DFT results

## beta-Si3N4 [P63/m], Re_Si defect, net spin 0 μB at charge -1 and 1 μB at charge -2, in a metastable form at charge -1
r2SCAN results
remark: one charge is never the lowest (negative U); such barriers missed their lab check, and real ones can be far lower
classical capture barrier from the configuration-coordinate curves (electron capture at charge -1): 2.25 eV
Marcus capture barrier (electron capture at charge -1): 1.25 eV
classical capture barrier from the configuration-coordinate curves (hole capture at charge -2): 0.61 eV
Marcus capture barrier (hole capture at charge -2): 0.47 eV

## alpha-Ge, Mn_Ge defect, net spin 3 μB at charge 0 and 4 μB at charge -1
DD-r2SCAN results
remark: may be a broken-symmetry spin state; depends on the cell's size; from an extrapolated curve; such barriers missed their lab check, and real ones can be far lower
classical capture barrier from the configuration-coordinate curves (electron capture at charge 0): 0.92 eV
classical capture barrier from the configuration-coordinate curves (hole capture at charge -1): 0.36 eV